Computed values

| compound | system | theory | remark | initial-state contribution to the In 1s binding energy shift from the average over In atoms in the defect-free film [eV] | In 1s binding energy shift in the initial-state approximation, relative to the same atom without the defect [eV] |
|---|---|---|---|---|---|
| reduced-density amorphous InGaZnO4 (ρ = 4.75 g cm⁻³) | In atom (bonded to 5 O and 1 H; to 6 O without the defect; 2.03 Å from the defect) at an O vacancy holding one H (charge +1; as H on metal; the missing O was bonded to 3 In; nearest metals In at 2.0 Å, In at 2.2 Å, In at 2.3 Å, Ga at 3.2 Å and Zn at 3.6 Å) | r2SCAN | not checked against measurements; a learned potential made the glass; without the cell's charged background, about 0.2 eV higher per unit of positive charge; with the core hole its sign may differ | 0.02 | 0.60 |